Calculated properties

Within PET-MAD-S 1.6 (machine-learned potential), In3GaP3Sb [Pmm2] is found to have a mean atomic volume of 26.2 Å^3/atom.